Mo3V4 (R-3m, rhombohedral), neutral Va_{V} defect (site 1 of 2), 28-atom host supercell, V-rich regime by HSE (remark: doubtful: it includes the strain energy of another functional's geometry) => ΔE_f 3.66 eV
Al5GaN4P2 (P3m1, trigonal), neutral Ga_{i} defect, 36-atom cell, chemical potentials of the pure elements by r²SCAN => ΔE_f 4.27 eV
NPuTe (P4/nmm, tetragonal), neutral Vac_{Pu} defect, 24-atom cell, chemical potentials of the pure elements by rVV10 => ΔE_f 7.40 eV
AuGaMg2Sr (I4mm, tetragonal), neutral Vac_{Ga} defect, 25-atom cell, chemical potentials of the pure elements by OFR2 (remark: doubtful: it includes the strain energy of another functional's geometry) => ΔE_f 0.98 eV
TaTiW2 (P4mm, tetragonal), neutral Vac_{Ti} defect, 32-atom cell, chemical potentials of the pure elements by r²SCAN => ΔE_f 3.60 eV
As2Nb5P4Ta (Cm, monoclinic), neutral Vac_{As} defect (site 2 of 2), 36-atom cell, chemical potentials of the pure elements by HSE (remark: doubtful: it includes the strain energy of another functional's geometry) => ΔE_f 4.39 eV
ZnTa2N4 (Fd-3m), neutral Ta vacancy, 28-atom cell, from the pure elements by GGA-PBEsol (remark: doubtful) => ΔE_f 11.10 eV
Se3TeZn4 (Amm2, orthorhombic), neutral Zn_{Te} defect, 32-atom cell, chemical potentials of the pure elements by DFT-LDA (remark: doubtful: it includes the strain energy of another functional's geometry) => ΔE_f 3.86 eV